Computed values

diamond (C), substitutional Ge dopant neighboring a substitutional Be dopant (Ge_C–Be_C), q = -1, S = 1/2, approximately C_3v symmetry by r2SCAN on HSE06 geometries => combined contribution of all beryllium atoms to the net spin magnetisation 0.20 electrons, combined contribution of all carbon atoms to the net spin magnetisation 0.53 electrons, combined contribution of all germanium atoms to the net spin magnetisation 0.27 electrons